Calculated properties

Crystal, Space group, Case, Method, Hole effective mass mh* harmonically averaged over directions [m0], ΔE vs. the undeformed cell [meV atom⁻¹], Average of the two in-plane principal stresses (tension taken as positive) [GPa]
Be₂Mg₃Se₂Te₃, R3m, "+2% biaxial strain in the (0001) plane, other dimensions held", r²SCAN+rVV10, 0.501, 6.691, 2.009